When Na2IrO3 (C2/m) is measured, the ordered moment is 0.22 μB (for Ir, zigzag order, neutron diffraction). We ran DFT (PBEsol) on alpha-Na2IrO3 and found that its electronic DOS in a window of about ±0.4 eV centered on the Fermi energy is 0.480 states/eV per atom, its degree of spin polarisation around EF is -38.33 % and its largest atomic spin magnetic moment is 0.438 μB.

When a (100) film of CoGe (about 11 Å thick, with Pt for the outermost Co) is calculated with DFT (PBE), the calculated VBM–CBM gap is 0.0 eV.